Relaxed structures from a DFT study of interstitial H next to interstitial H in Si3N4 (P63/m)

They can include metastable forms and reference structures, such as a clean host or a free molecule. Learned potentials proposed many of the starting structures, and made any amorphous part.

A periodic cell (H2N96Si72, charge -1, net moment 1 μB), relaxed in HSE06:
170
Lattice="0 -13.173 0 11.4082 -6.5865 0 -3.8027 6.5865 11.6245" pbc="T T T"
Si 3.661 -3.895 0.572
N 8.642 -15.375 0.73
Si 5.374 -14.651 0.677
Si 10.026 -14.337 0.729
N 5.249 -12.918 0.738
N 1.377 -11.192 0.729
N 8.958 -11.22 0.732
Si -0.215 -10.505 0.734
Si 7.388 -10.494 0.73
N -0.004 -8.793 0.726
N 4.819 -8.757 0.729
N 7.61 -8.786 0.735
Si 1.582 -8.112 0.73
Si 9.198 -8.111 0.731
Si 6.232 -7.746 0.731
N 1.354 -6.403 0.73
N 9.027 -6.386 0.736
N 0.985 -2.167 0.724
Si 2.377 -1.142 0.746
N 5.199 -4.714 0.756
N 3.766 -2.152 0.851
N 2.815 -4.41 2.118
N 10.396 -17.59 2.193
Si 7.801 -15.85 2.171
N 6.228 -15.125 2.152
N 2.353 -13.358 2.191
N 9.986 -13.384 2.177
Si 5.188 -11.999 2.19
Si 9.821 -11.659 2.175
Si 2.204 -11.637 2.188
N 3.799 -10.968 2.187
N 6.583 -10.974 2.191
Si 4.012 -9.254 2.183
N 2.426 -8.553 2.182
N 10.028 -8.566 2.187
N 6.228 -6.82 2.199
Si 1.415 -5.416 2.156
Si 8.989 -5.432 2.189
Si 6.022 -5.1 2.194
N 0.004 -4.397 2.174
N 7.608 -4.398 2.19
Si 0.206 -2.684 2.181
N 8.621 -15.354 3.627
Si 5.395 -14.693 3.609
Si 10.019 -14.329 3.629
N 5.21 -12.963 3.632
N 1.374 -11.185 3.641
N 8.984 -11.206 3.629
Si 7.402 -10.498 3.639
N -0.003 -8.774 3.632
N 4.82 -8.762 3.639
Si 1.589 -8.097 3.635
Si 9.201 -8.105 3.641
Si 6.232 -7.755 3.646
N 1.417 -6.373 3.619
N 9.024 -6.381 3.644
N 5.183 -4.625 3.634
Si 3.593 -3.918 3.579
N 1.017 -2.177 3.631
N 3.803 -2.194 3.632
Si 2.423 -1.156 3.629
Si -0.214 -10.49 3.652
N 7.615 -8.787 3.654
Si 5.182 -12.019 5.086
Si 2.207 -11.651 5.088
N 3.802 -10.978 5.085
N 6.587 -10.998 5.088
Si 4.007 -9.261 5.091
N 2.425 -8.55 5.091
N -1.417 -6.79 5.081
N 6.198 -6.797 5.092
Si 1.389 -5.428 5.069
Si 8.995 -5.428 5.099
Si -1.589 -5.065 5.082
Si 6.016 -5.07 5.084
N 0.002 -4.391 5.08
N 2.791 -4.409 5.057
N 7.608 -4.395 5.088
Si 0.212 -2.676 5.084
Si 7.816 -2.678 5.079
N -1.372 -1.968 5.093
N 6.234 -1.968 5.07
N 2.393 -0.205 5.08
N -1.015 2.183 5.109
N 8.621 -15.351 6.534
N 5.218 -12.97 6.535
N 1.377 -11.209 6.538
N 8.983 -11.185 6.529
Si 7.394 -10.493 6.539
N -0.001 -8.778 6.529
N 4.816 -8.766 6.542
N 7.604 -8.778 6.546
Si 9.197 -8.097 6.545
Si -1.383 -7.742 6.534
Si 6.217 -7.744 6.545
N 1.408 -6.373 6.527
N 5.181 -4.623 6.536
Si 3.599 -3.912 6.51
N 1.02 -2.175 6.535
N 3.812 -2.201 6.514
Si 5.399 -1.523 6.524
Si 2.432 -1.167 6.525
Si -0.212 -10.501 6.588
Si 1.59 -8.102 6.553
N 9.026 -6.374 6.551
Si 5.184 -12.02 7.989
N 3.804 -10.984 7.982
N 6.593 -11.007 7.99
Si 3.996 -9.263 7.997
N 2.424 -8.537 8.011
N -1.45 -6.772 7.974
N 6.184 -6.798 7.994
Si 1.388 -5.411 7.969
Si -1.596 -5.051 7.984
Si 6.017 -5.072 7.99
N -0.003 -4.382 7.982
N 2.782 -4.386 7.964
N 7.609 -4.398 7.993
Si 0.211 -2.668 7.99
Si 7.812 -2.684 7.985
N -1.375 -1.967 7.995
N 6.225 -1.98 7.98
N 2.425 -0.232 7.973
Si -2.388 1.171 8.013
Si 2.218 1.487 7.977
N -0.989 2.179 8.05
N -0.036 -8.739 9.315
Si 7.391 -10.505 9.447
N 4.839 -8.789 9.438
N 7.601 -8.794 9.449
Si 6.223 -7.751 9.442
Si -1.426 -7.729 9.42
N 1.446 -6.331 9.423
N -2.425 -4.605 9.442
N 5.155 -4.634 9.433
Si 3.585 -3.908 9.428
N 1.018 -2.17 9.444
N 3.807 -2.2 9.432
Si -2.22 -1.526 9.446
Si 5.395 -1.526 9.437
Si 2.43 -1.16 9.44
N -2.448 0.184 9.44
N 5.223 0.199 9.44
N 1.395 1.872 9.415
N -2.818 4.42 9.442
Si 1.571 -8.063 9.487
Si -0.142 2.692 9.596
Si 5.191 -12.034 10.9
N 3.819 -10.996 10.898
N 6.595 -11.015 10.902
Si 4.04 -9.286 10.897
N 2.487 -8.551 10.894
H 0.469 -7.765 10.894
N -1.456 -6.79 10.895
N 6.179 -6.804 10.897
Si 1.386 -5.412 10.893
Si -1.596 -5.06 10.898
Si 5.97 -5.081 10.895
N -0.006 -4.385 10.897
N 2.781 -4.384 10.892
N 7.543 -4.398 10.896
Si 0.207 -2.668 10.899
Si 7.798 -2.689 10.895
N -1.379 -1.968 10.9
N 6.216 -1.975 10.896
N 2.425 -0.227 10.898
Si -2.509 1.122 10.897
Si 2.221 1.501 10.898
N -1.157 2.135 10.897
H 0.661 3.208 10.896

A periodic cell (H2N96Si72, charge -2), relaxed in HSE06:
170
Lattice="0 -13.173 0 11.4082 -6.5865 0 -3.8027 6.5865 11.6245" pbc="T T T"
H 0.055 -0.052 0.358
N 8.641 -15.379 0.728
Si 5.472 -14.681 0.718
Si 2.533 -14.334 0.725
Si 10.032 -14.345 0.731
N 5.25 -12.957 0.719
N 8.952 -11.289 0.729
N 1.422 -11.142 0.724
Si -0.2 -10.514 0.727
Si 7.411 -10.513 0.724
N 0.007 -8.795 0.731
N 4.871 -8.756 0.722
N 7.693 -8.829 0.724
Si 9.413 -8.278 0.726
Si 1.597 -8.105 0.732
Si 6.331 -7.767 0.721
N 1.41 -6.387 0.73
N 8.988 -6.449 0.727
N 5.184 -4.628 0.724
Si 3.593 -3.895 0.726
N 1.284 -2.282 0.727
N 3.915 -2.193 0.722
H 0.061 -0.059 1.094
Si 0.043 -2.677 1.919
N 10.394 -17.617 2.177
Si 7.84 -15.871 2.191
N 6.279 -15.124 2.183
N 2.443 -13.361 2.17
N 9.991 -13.411 2.19
Si 5.196 -12.009 2.173
Si 9.818 -11.682 2.181
Si 2.237 -11.645 2.172
N 3.823 -10.961 2.173
N 6.589 -10.986 2.184
Si 4.037 -9.245 2.166
N 2.444 -8.55 2.18
N 6.217 -6.804 2.177
Si 8.976 -5.484 2.163
Si 1.371 -5.418 2.179
Si 6.019 -5.078 2.173
N -0.018 -4.426 2.197
N 2.807 -4.441 2.176
N 7.611 -4.405 2.178
N 10.002 -8.438 2.368
Si 5.387 -14.688 3.609
Si 10.034 -14.343 3.646
N 5.22 -12.96 3.62
N 1.379 -11.205 3.621
N 8.966 -11.225 3.635
Si -0.213 -10.513 3.628
Si 7.399 -10.489 3.635
N 0.009 -8.795 3.633
N 4.812 -8.747 3.635
Si 1.598 -8.105 3.629
Si 6.219 -7.733 3.639
N 1.412 -6.385 3.634
N 5.181 -4.615 3.629
Si 3.586 -3.909 3.62
N 0.983 -2.191 3.571
N 3.798 -2.193 3.611
Si 2.365 -1.188 3.598
N 8.641 -15.372 3.652
N 7.582 -8.776 3.687
Si 9.155 -8.051 3.738
N 8.95 -6.338 3.682
Si 0.203 -2.656 5.021
Si 5.18 -12.01 5.069
Si 2.207 -11.665 5.073
N 3.796 -10.974 5.069
N 6.582 -10.99 5.088
Si 4.007 -9.258 5.08
N 2.424 -8.555 5.089
N -1.409 -6.799 5.096
N 6.182 -6.78 5.093
Si 1.37 -5.422 5.076
Si 8.963 -5.401 5.113
Si -1.592 -5.068 5.085
Si 6.004 -5.054 5.091
N -0.01 -4.386 5.088
N 2.785 -4.417 5.078
N 7.586 -4.366 5.117
Si 7.81 -2.659 5.109
N 6.227 -1.951 5.058
N 2.378 -0.212 5.062
N -1.021 2.179 5.091
N -1.391 -1.957 5.151
N 5.193 -12.952 6.518
N 1.37 -11.2 6.526
N 8.974 -11.213 6.543
Si -0.215 -10.496 6.543
Si 7.396 -10.493 6.54
N -0.004 -8.78 6.543
N 4.816 -8.753 6.532
Si 1.583 -8.099 6.537
Si 6.221 -7.733 6.542
N 1.403 -6.376 6.532
N 5.165 -4.615 6.544
Si 3.582 -3.905 6.531
N 1.007 -2.182 6.518
N 3.791 -2.188 6.507
Si 5.382 -1.507 6.497
Si 2.401 -1.157 6.514
N 8.614 -15.344 6.564
N 7.6 -8.774 6.563
Si 9.193 -8.091 6.58
Si -1.393 -7.744 6.558
N 8.996 -6.364 6.563
N 6.212 -1.955 7.925
Si 5.164 -11.989 7.968
N 3.784 -10.955 7.959
N 6.585 -10.993 7.989
Si 4.006 -9.249 7.984
N 2.424 -8.541 7.989
N -1.413 -6.802 8.01
N 6.192 -6.79 7.997
Si 1.377 -5.43 7.987
Si -1.594 -5.082 7.997
Si 6.011 -5.057 8
N -0.006 -4.394 7.991
N 2.776 -4.408 7.983
N 7.594 -4.378 8.002
Si 0.207 -2.676 7.975
N -1.375 -1.968 8.016
N 2.374 -0.2 7.97
Si -2.436 1.172 8.014
Si 2.202 1.524 7.982
N -1.015 2.172 7.996
Si 7.807 -2.649 8.059
Si 5.35 -1.467 9.339
N 4.838 -8.784 9.431
Si 1.585 -8.103 9.447
Si 6.233 -7.753 9.443
N 1.419 -6.376 9.44
N -2.424 -4.623 9.45
N 5.161 -4.634 9.449
Si 3.592 -3.903 9.437
N 1.01 -2.167 9.431
N 3.777 -2.19 9.384
Si 2.412 -1.15 9.425
N 5.146 0.248 9.397
N 1.381 1.97 9.443
Si 7.395 -10.512 9.452
N -0.002 -8.781 9.455
N 7.615 -8.793 9.457
Si -1.435 -7.775 9.475
Si -2.203 -1.516 9.466
N -2.393 0.204 9.454
Si -0.214 2.676 9.455
N -2.819 4.401 9.508
N 6.199 -1.852 10.708
N 3.808 -10.992 10.899
N 6.592 -11.032 10.902
Si 4.037 -9.285 10.891
N 2.475 -8.538 10.877
N -1.356 -6.776 10.904
N 6.188 -6.823 10.897
Si 1.393 -5.424 10.889
Si -1.565 -5.059 10.9
Si 6.015 -5.093 10.902
N 0.021 -4.376 10.893
N 2.786 -4.401 10.888
N 7.587 -4.425 10.886
Si 0.236 -2.66 10.901
N -1.357 -1.964 10.911
N 2.413 -0.22 10.89
Si 5.174 1.102 10.915
Si -2.432 1.17 10.907
Si 2.216 1.506 10.899
N -0.995 2.147 10.9
Si 7.648 -2.676 11.161
